Calculated properties

* Ni₆PdV (space group P4/mmm): r²SCAN quadrupole coupling size (Pd) 4.89 MHz, highest NQR line (Pd) 1.47 MHz
* SrCaGaAl (space group Amm2): r²SCAN field gradient Vzz (Al) -1.33 ×10²¹ V/m², field gradient's asymmetry (Al) 0.82, quadrupole coupling size (Al) 4.72 MHz, highest NQR line (Al) 1.29 MHz
* La₂Rh₂Zn (space group C2/c): r²SCAN colour CIELAB (L*) 76, colour CIELAB (a*) 1, colour CIELAB (b*) -1, colour CIELAB (C*) 1
* Cs₂Mo₇O₂₂ (space group C2/c): r²SCAN r2SCAN gap without the coupling 3.12 eV
* AgBa₂Ga₂ (space group C2/m): r²SCAN interband ε2 (3 eV) 6.9, interband ε2 (5 eV) 5.1
* ZrBeHg (space group Cmcm): r²SCAN resistivity times mean free path along worst axis 50.1 ×10⁻¹⁶ Ω m²
* BiCl₂F₆Np (space group Pmmn): r2SCAN+rVV10 electrons per atom (filled shells, Bi 6s) 1.9, band centre from the valence band top (filled shells, Bi 6s) -8.41 eV, electrons per atom (filled shells, Bi 6p) 1.3, band centre from the valence band top (filled shells, Bi 6p) -2.97 eV, electrons per atom (filled shells, Np 6d) 1.2, band centre from the valence band top (filled shells, Np 6d) -4.65 eV
* BiC₂GeSc₄ (space group P6̄m2): r²SCAN nearest neighbours (Sc–C) 2.26 Å, nearest neighbours (Sc–Ge) 2.91 Å, nearest neighbours (Sc–Bi) 3.21 Å